First-principles data

Task: estimate the DFT (LDA) result for a 2D sheet of HfS2.
Answer: average in-plane Young's modulus Y2D 83.61 N/m

Q: What does Stillinger-Weber (force field) give for a 2D sheet of MoS2?
A: The average in-plane Young's modulus Y2D is 97.65 N/m.

Q: What does DFT-r2SCAN give for a sheet of AlS?
A: The average in-plane Young's modulus Y2D is 41.61 N/m.

Q: What does PBE+D3(BJ) give for a 2D sheet of As?
A: The average in-plane Young's modulus Y2D is 36.94 N/m.

Q: What does DFT-PBE give for a sheet of SnSSe?
A: The average in-plane Young's modulus Y2D is 60.18 N/m.

Q: What does DFT-PBEsol give for a 2D sheet of PtTe2?
A: The average in-plane Young's modulus Y2D is 62.62 N/m.

Q: What does PET-OMAD-S (machine-learned potential) give for a 2D sheet of As2Se3?
A: The average in-plane Young's modulus Y2D is 34.13 N/m.

Q: What does MACE-MPA-0+D3(BJ) (machine-learned potential) give for a 2D sheet of WTe2?
A: The average in-plane Young's modulus Y2D is 102.4 N/m.

Task: estimate the DFT-PBEsol result for a sheet of TiSSe.
Answer: average in-plane Young's modulus Y2D 75.55 N/m

Q: What does PET-OMAD-S (machine-learned potential) give for a 2D sheet of WO2?
A: The average in-plane Young's modulus Y2D is 242.4 N/m.

Q: What does DFT-PBE give for a 2D sheet of MoSSe?
A: The average in-plane Young's modulus Y2D is 112.8 N/m.

Task: estimate the PET-OMAD-S (machine-learned potential) result for a 2D sheet of WSeTe.
Answer: average in-plane Young's modulus Y2D 104.6 N/m

Q: What does DFT-PBEsol give for a 2D sheet of P?
A: The average in-plane Young's modulus Y2D is 80.73 N/m.

Task: estimate the MACE-MPA-0 (machine-learned potential) result for a 2D sheet of ZnH2O2.
Answer: average in-plane Young's modulus Y2D 51.57 N/m

Q: What does DFT-r2SCAN give for a 2D sheet of Ge2Sc2S5?
A: The average in-plane Young's modulus Y2D is 161.1 N/m.

Q: What does DFT (LDA) give for a 2D sheet of C?
A: The average in-plane Young's modulus Y2D is 354.8 N/m.

Q: What does DFT-PBEsol give for a 2D sheet of WS2?
A: The average in-plane Young's modulus Y2D is 147.1 N/m.

Task: estimate the MACE-MPA-0 (machine-learned potential) result for a 2D sheet of HfNbSeSTe2.
Answer: average in-plane Young's modulus Y2D 47.97 N/m

Q: What does DFT-PBE give for a 2D sheet of InS?
A: The average in-plane Young's modulus Y2D is 52.16 N/m.

Task: estimate the MACE-MPA-0 (machine-learned potential) result for a 2D sheet of FeOCl (remark: not the ground state).
Answer: average in-plane Young's modulus Y2D 117.2 N/m

Task: estimate the DFT-PBEsol result for a 2D sheet of MoSeTe.
Answer: average in-plane Young's modulus Y2D 100.7 N/m

Q: What does DFT-PBE give for a 2D sheet of CdCl2?
A: The average in-plane Young's modulus Y2D is 24.11 N/m.

Task: estimate the PET-OMAD-S (machine-learned potential) result for a 2D sheet of LiAlCl4.
Answer: average in-plane Young's modulus Y2D 30.32 N/m

Task: estimate the DFT-PBEsol result for a sheet of ZnSiBr6.
Answer: average in-plane Young's modulus Y2D 24.77 N/m

Q: What does MACE-MPA-0 (machine-learned potential) give for a 2D sheet of VSSe?
A: The average in-plane Young's modulus Y2D is 86.22 N/m.

Task: estimate the DFT-PBE result for a 2D sheet of ZrSe2.
Answer: average in-plane Young's modulus Y2D 61.45 N/m

Q: What does MACE-MPA-0 (machine-learned potential) give for a 2D sheet of GeBi2SeTe3?
A: The average in-plane Young's modulus Y2D is 60.00 N/m.

Q: What does optB88-vdW give for a 2D sheet of SnO2?
A: The average in-plane Young's modulus Y2D is 109.6 N/m.

Task: estimate the DFT-PBE result for a 2D sheet of HfSSe.
Answer: average in-plane Young's modulus Y2D 72.08 N/m

Q: What does DFT-PBE give for a 2D sheet of BN?
A: The average in-plane Young's modulus Y2D is 276.1 N/m.

Q: What does MACE-MPA-0 (machine-learned potential) give for a 2D sheet of GaSe?
A: The average in-plane Young's modulus Y2D is 63.61 N/m.

Q: What does DFT-PBEsol give for a 2D sheet of MoO2?
A: The average in-plane Young's modulus Y2D is 218.4 N/m.